According to PET-OMAD-S (machine-learned potential), LaSO [Cmce] ((010)-plane biaxial strain: -2.4%) has an E_strain of 8.066 meV/atom and an average of the two in-plane principal stresses (tension taken as positive) of -2.490 GPa. At the rVV10 level, Sn2H2Cl4 [P21/c] (+1% biaxial strain in the (001) plane) shows an E_strain of 0.218 meV/atom and an average of the two in-plane principal stresses (tension taken as positive) of 0.144 GPa.